Computed values

We ran r2SCAN on Zr₂Zn₂Ga [Cmmm, #65] and found that its absolute value of eQV_zz/h at the zinc nucleus is 10.6 MHz, its highest-frequency Zn NQR line is 2.87 MHz, its Vzz(Ga) is 6.59 ×10²¹ V/m², its Ga quadrupolar asymmetry parameter ηQ is 0.89, its absolute value of eQV_zz/h at the gallium nucleus is 27.3 MHz and its highest-frequency Ga NQR line is 15.3 MHz.